{"formula": "tetragonal Ta2NbMn3", "sg": "P4/mmm", "xc": "r2SCAN", "mean imaginary dielectric constant ε₂ due to interband transitions at wavelengths of 800 to 2500 nm": 12}
{"formula": "Sc8CAs3S3", "sg": "R-3m", "xc": "r2SCAN", "mean imaginary dielectric constant ε₂ due to interband transitions at wavelengths of 800 to 2500 nm": 10}
{"formula": "rhombohedral Ta2CTe2", "sg": "R-3m", "xc": "r2SCAN+rVV10", "mean imaginary dielectric constant ε₂ due to interband transitions at wavelengths of 800 to 2500 nm": 22}
{"formula": "tetragonal HfTiCu", "sg": "I4mm", "xc": "r2SCAN", "mean imaginary dielectric constant ε₂ due to interband transitions at wavelengths of 800 to 2500 nm": 40}
{"formula": "monoclinic Ag2Au4Zn3", "sg": "C2/m", "xc": "r2SCAN", "mean imaginary dielectric constant ε₂ due to interband transitions at wavelengths of 800 to 2500 nm": 40}
{"formula": "hexagonal CaRu6As4", "sg": "P-6m2", "xc": "r2SCAN", "mean imaginary dielectric constant ε₂ due to interband transitions at wavelengths of 800 to 2500 nm": 41}
{"formula": "orthorhombic LaScC", "sg": "Pmmn", "xc": "r2SCAN+rVV10", "mean imaginary dielectric constant ε₂ due to interband transitions at wavelengths of 800 to 2500 nm": 17}
{"formula": "tetragonal Ag7Al", "sg": "P4/mmm", "xc": "r2SCAN", "mean imaginary dielectric constant ε₂ due to interband transitions at wavelengths of 800 to 2500 nm": 24}